wurtzite aluminum nitride, Si(Al)–Ti(Al) complex, charge 0, spin 1, about C1 symmetry, nucleus: Al with 4 N at 1.83 to 1.91 Å, 3.14 Å from the atom with the most spin / r²SCAN on HSE06 geometries (remark: the isotropic part lacks core polarization) / isotropic ²⁷Al hyperfine coupling a 8.18 MHz / axial ²⁷Al hyperfine coupling b (A∥ = a + 2b) 0.64 MHz
α-alumina (space group R-3c), Ga(Al)–Cu(i) complex, charge +2, spin 1/2, about C1 symmetry, nucleus: Al with 6 O at 1.81 to 2.00 Å and 1 Cu at 2.24 Å, 2.24 Å from the atom with the most spin / HSE (remark: the isotropic part lacks core polarization) / isotropic ²⁷Al hyperfine coupling a -6.11 MHz / axial ²⁷Al hyperfine coupling b (A∥ = a + 2b) 0.92 MHz